Calculated properties

| Formula | Case | Method | Remark | VBM depth below vacuum [eV] |
|---|---|---|---|---|
| MoS3 | free-standing 2D crystal, uniaxial strain εxx = +0.75%, x ∥ shortest lattice vector | PBE | doubtful: the cells may differ in a second way, such as a distortion that only some of them made, so their differences needn't come from the stated change | 6.5 |
| ordered Zn0.75Cd0.25Br2 | free-standing 2D crystal, fixed Zn3CoBr8 cell | HSE06 | - | 7.7 |
| BiSbS3 | free-standing 2D crystal | PBE | - | 6.0 |
| SnBiSbTe4 | free-standing 2D crystal, uniaxial strain εyy = +1%, y in-plane and ⊥ shortest lattice vector | LAK | doubtful | 5.0 |
| CoCl2 | free-standing 2D crystal, uniaxial strain εyy = +2%, y in-plane and ⊥ shortest lattice vector | HSEsol | - | 8.2 |
| HgTaSeS2 | free-standing 2D crystal | PBEsol | - | 6.1 |
| ordered Hf0.5Zr0.5Se2 | free-standing 2D crystal | HSE06@PBE | - | 6.1 |
| MoS2 | free-standing 2D crystal | AM05 | - | 5.9 |
| PtTe2 | free-standing 2D crystal | PBEsol | - | 4.8 |
| GaAsP2 | free-standing 2D crystal, uniaxial strain εxx = +0.75%, x ∥ shortest lattice vector | HSE06@PBE | doubtful | 6.1 |
| In5GaSe6 | sheet | BLYP | doubtful | 5.7 |
| HfNI | free-standing 2D crystal | PBE | - | 5.1 |
| ZrSSe | free-standing 2D crystal, biaxially strained in plane by +1.5% | optB88-vdW | - | 6.2 |
| Bi2Te3 | sheet | LAK | - | 5.6 |
| PtPdS4 | free-standing 2D crystal, biaxially strained in plane by -3% | r²SCAN | - | 6.5 |
| ordered Cd0.5Zn0.5Cl2 | free-standing 2D crystal | HSE06 | - | 8.7 |